When RhGa3P2 (#194) is calculated with r²SCAN+rVV10, the volume is 16.9 Å³/atom.

We ran LDA on ZrNb3Mn4Si4 (#189) and found that its shear modulus is 117 GPa and its Young's modulus is 299 GPa.